Formula & Space group & Case & Theory & Remark & Surface energy [J/m2] & measured \\
\hline
Mg$_{3}$Sn & P6$_{3}$/mmc, #194 & (0001)-oriented surface, 5.2 Å film & MACE-MPA-0 (machine-learned potential) & - & 0.49 & - \\
Al$_{2}$AsBi & R3m, #160 & (11$\bar{2}$0)-oriented surface, 4.2 Å film & r2SCAN meta-GGA & doubtful: it includes the strain energy of another functional's geometry & 0.44 & - \\
NaCl-type SrO & - & (001)-oriented surface, 12.8 Å film & rigid-ion Morse (force field) & - & 0.59 & - \\
NiAl$_{3}$ & R$\bar{3}$m, #166 & (11$\bar{2}$0)-oriented surface, 7.2 Å film & DFT (PBE) & - & 1.25 & - \\
β-SbO$_{2}$ & - & (001)-oriented surface, 9.1 Å film & PBE+D3(BJ) & doubtful: it includes the strain energy of another functional's geometry & 1.64 & - \\
MgAg$_{2}$Al & Fm$\bar{3}$m, #225 & (110)-oriented surface, 6.9 Å film & PET-OMAD-S (machine-learned potential) & - & 0.88 & - \\
ordered In$_{0.75}$Ga$_{0.25}$Sb & Cm, #8 & (010)-oriented surface, 4.6 Å film & DFT (PBE) & - & 0.29 & - \\
RuPd$_{2}$NiGe$_{2}$ & P4/nmm, #129 & (100)-oriented surface, 5.5 Å film & DFT (PBE) & - & 1.43 & - \\
TiCoSi & Pnma, #62 & (100)-oriented surface, 12.2 Å film & r2SCAN meta-GGA & doubtful: it includes the strain energy of another functional's geometry & 2.80 & - \\
W$_{2}$Re & Fmmm, #69 & (001)-oriented surface, 13.2 Å film & DFT-LDA & - & 3.74 & - \\
MgZn2O3 & P3m1 & (11-20) surface, 4.8 Å film & rigid-ion Morse (force field) & - & 1.29 & - \\
RbBiO2 & C2/c & (001) surface, 12.6 Å film & SevenNet-0 (machine-learned potential) & - & 0.28 & - \\
CuZr$_{2}$ & I4/mmm, #139 & (001)-oriented surface, 5.5 Å film & r2SCAN meta-GGA & - & 2.19 & - \\
CoNiSi$_{4}$ & R$\bar{3}$m, #166 & (11$\bar{2}$0)-oriented surface, 5.7 Å film & DFT-LDA & doubtful: it includes the strain energy of another functional's geometry & 1.98 & - \\
WRuN & P4/nmm, #129 & (100)-oriented surface, 5.6 Å film & PET-OMat-S (machine-learned potential) & - & 2.37 & - \\
Na$_{2}$PtC$_{2}$ & P$\bar{3}$m1, #164 & (11$\bar{2}$0)-oriented surface, 4.5 Å film & PET-OMat-S (machine-learned potential) & - & 0.39 & - \\
RuNiSi$_{2}$ & Pmn2$_{1}$, #31 & (010)-oriented surface, 16.4 Å film & LAK & doubtful: it includes the strain energy of another functional's geometry & 2.64 & - \\
rock-salt NaCl & - & (001)-oriented surface, 14.0 Å film & DFT (PBE) & doubtful: it includes the strain energy of another functional's geometry & 0.13 & surface energy = 0.3 J/m² ((001) face, extrapolated to 0 K, cleavage or contact angle) \\
NiFe & C2/m, #12 & (001)-oriented surface, 8.5 Å film & DFT (PBEsol) & - & 2.75 & - \\
ordered Mg$_{0.5}$Zn$_{0.5}$O & P3m1, #156 & (11$\bar{2}$0)-oriented surface, 8.2 Å film & PBEsol+D3 & doubtful: it includes the strain energy of another functional's geometry & 1.62 & - \\
argutite (GeO$_{2}$) & - & (100)-oriented surface, 6.7 Å film & revPBE & doubtful: it includes the strain energy of another functional's geometry & 0.58 & - \\
face-centered cubic Ag & - & (111)-oriented surface, 4.8 Å film & DFT (PBE) & - & 0.74 & Ag (Fm-3m): mean surface energy = 1.14 J/m² (crystal-vapour) \\
AlBNP & P3m1, #156 & (11$\bar{2}$0)-oriented surface, 6.3 Å film & PET-OMAD-S (machine-learned potential) & - & 1.45 & - \\
SrCa$_{2}$F$_{6}$ & P$\bar{3}$m1, #164 & (10$\bar{1}$0)-oriented surface, 13.6 Å film & r2SCAN meta-GGA & - & 0.83 & - \\